First-principles data

When bismuth at the indium position (BiIn) in c-indium oxide (on In bonded to 6 O at 2.19 Å on average, magnetization 0 μB per cell at charge +2 and 1 μB per cell at charge +1, not the lowest-energy form at charge +2) is calculated with r²SCAN (remark: such values missed their lab check), the E_rel (q = +2, from the q = +1 geometry) is 0.80 eV, the Huang–Rhys factor S for relaxation in charge state +2 from the geometry of charge state +1 is 15, the ħω_eff, charge state q = +2, along the +2/+1 configuration coordinate is 51 meV and the ħω_eff, charge state q = +1, along the +2/+1 configuration coordinate is 46 meV.
We ran r2SCAN+rVV10 on the etch step (*O)3Si(SH) + HCl(g) → (*O)2SiCl(SH) + *OH (HCl breaking the Si-O back bond) on (101)-oriented α-cristobalite SiO2 with 4.9 single surface silanol groups per square nanometer (simulation box with 1.63 nm² in-plane area) (remark: so low a frequency is only rough) and found that its lower bound on the imaginary frequency of the transition state is 105 cm⁻¹.
We ran r2SCAN+rVV10 on Mo(CO)6 adsorbed on a full inhibitor layer of acetic acid (bound by AcOH + NH2* → C2H3O2* + NH3; 4.3 per nm²) on amorphous Si3N4 with surface densities of 4.3 NH2 and 4.3 NH per nm² (1.16 nm² of surface per supercell) (remark: one patch of a glass that a learned potential made; the slab has a lower form) and found that its shortest distance from the molecule's O to the surface's H is 2.19 Å, its precursor Mo height above the top non-hydrogen atom of the undisturbed layer is 1.9 Å and its net molecular charge in the adsorbed state (Bader partitioning) is -0.02 e.
We ran RPBE at r2SCAN's lattice on nitrogen at an interstitial site (N_i) in baddeleyite-type hafnium oxide (charge state 0, 3-fold coordinated O site, C1 symmetry) and found that its N-O bond distance at the defect site is 1.415 Å.
When gaseous SeMe(NHMe) (name: methyl(methylamido)selenium) is calculated with ωB97X-D3(BJ), the ZPVE is 2.520 eV.
We ran r2SCAN+rVV10 on an α-phase In2Se3 monolayer (in a form with sixfold metals and the middle anion moved along a lattice vector, on its own relaxed lattice) (remark: not checked against measurements) and found that its E − E_polar is -14.39 meV per 5-atom cell.
We ran HSE06 on r2SCAN+rVV10 geometries on an 8-layer stack of H-MoTe2 in AbA BcB CaC AbA BcB CaC AbA BcB stacking (sites lettered from the bottom, anions in capitals) (remark: not checked against measurements) and found that its CBM weight on layer 3 from the bottom is 23 %, its CBM weight on layer 4 from the bottom is 8 %, its CBM weight on layer 5 from the bottom is 2 %, its CBM weight on layer 6 from the bottom is 0.00 %, its CBM weight on layer 7 from the bottom is 0.00 % and its CBM weight on layer 8 from the bottom is 0.00 %.
When Mg-doped layered hexagonal ZnO (50% of cation sites, layers held flat) (pinned to the wurtzite polymorph's (0001) surface mesh, biaxial in-plane strain of 0%, cation disorder from a single Zn24Mg24O48 SQS) is calculated with LDA (remark: not checked against measurements), the energy relative to the wurtzite film is 177.2 meV per formula unit.
We ran r2SCAN+rVV10//rev-vdW-DF2 on Al(C2H5)2(acac)* → Al(C2H5)2* + acac* on NiAl(110) (Al/Ni termination) (acac: acetylacetonate) (remark: the same calculation in rev-vdW-DF2 missed its lab check; DFT didn't follow the whole path) and found that its activation energy (Ea) relative to the adsorbed reactant state is 1.22 eV and its ETS − E(gas-phase reactant) is -0.11 eV.
When the Si + Pb system (two neutral atoms in free space) (lowest-energy state found, with respect to the isolated atoms) is calculated with scalar-relativistic CCSD(T) (remark: not checked against measurements), the pair potential V(r) at r = 0.5 Å is 1692.1 eV, the pair potential V(r) at r = 0.7 Å is 581.4 eV, the pair potential V(r) at r = 0.8 Å is 358.1 eV and the pair potential V(r) at r = 0.9 Å is 221.4 eV.
When H2O* → OH* + H* on Mo(110) precovered with 15.2 O/nm² (slab area 1.12 × 10⁻¹⁴ cm² per cell) is calculated with harmonic transition-state theory on optB88-vdW//rev-vdW-DF2 (remark: the same calculation in rev-vdW-DF2 missed its lab check on clean surfaces' barriers; the surface itself rearranges; the barrier may be too high, as the path starts above the reactants' lowest state; the layer rearranges into a higher form than its reference, and a lower one may exist), the log₁₀ of the forward rate constant kf (s⁻¹) at 200 °C is -29.1, the log₁₀ of the forward rate constant kf (s⁻¹) at 300 °C is -21.9, the log₁₀ of the forward rate constant kf (s⁻¹) at 400 °C is -16.8 and the common logarithm of the rate constant of the back reaction in s⁻¹ per site, at 300 °C and unit coverages is -13.9.
When reacted COS (split into CO (on Ir) and S (on Ir)) on Ir(111) with a quarter monolayer of O adsorbed at fcc hollows in a (2×2) pattern (coverage 0.98 × 10¹⁴ cm⁻²) is calculated with r2SCAN on r2SCAN+rVV10 geometries (remark: other products may be lower), the electron work function (EWF) with adsorbate is 5.68 eV.